DFT results

Within r2SCAN+rVV10//rev-vdW-DF2, the reaction HI* → H* + I* on Ru(0001) precovered with 1.3 PhEt per nm² (1.59 nm² cell, PhEt: ethylbenzene) (remark: the same calculation in rev-vdW-DF2 missed its lab check on clean surfaces' barriers) is found to have an activation energy (Ea) relative to the adsorbed reactant state of 0.20 eV and an Ea,rev (from separately adsorbed products) of 2.64 eV. Within r2SCAN+rVV10//rev-vdW-DF2, the reaction RhCp(CO)2* → Rh(cyclo[CCHCHCHCH])(CO)2* + H* on Rh(211) precovered with 7.9 O per nm² (1.78 nm² cell) (remark: the same calculation in rev-vdW-DF2 missed its lab check on clean surfaces' barriers; the layer rearranges into a higher form than its reference, and a lower one may exist; an adsorbate's ring lies on the surface, and has nearly left its metal; the slab's lower magnetic state isn't used) is found to have an activation energy (Ea) relative to the adsorbed reactant state of 0.90 eV. the reaction Ir(MeCp)(cod)* → Ir(cyclo[CCH2CH2CHCHCH2CH2CH])(MeCp)* + H* on Ir(111) precovered with 5.0 O per nm² (1.61 nm² cell, cod: 1,5-cyclooctadiene) was studied in r2SCAN+rVV10//rev-vdW-DF2 (remark: the same calculation in rev-vdW-DF2 missed its lab check on clean surfaces' barriers), where its activation energy (Ea) relative to the adsorbed reactant state equals 0.81 eV.